Simulation summary

r2SCAN gives the (10-11) surface of Mn2FeN3 [P-3m1] a surface energy per unit area of 1.3 J/m^2.
r2SCAN predicts that the (100) surface of Pd5Tl3 [C2/c] has a surface energy per unit area of 1.0 J/m^2.
r2SCAN gives the hexagonal antiperovskite Ba3NSb (10-10) surface [P63/mmc, #194] a surface energy per unit area of 0.5 J/m^2.
r2SCAN+rVV10 predicts that the Cu3Sb (11-20) surface [P63/mmc, #194] has a surface energy per unit area of 1.0 J/m^2.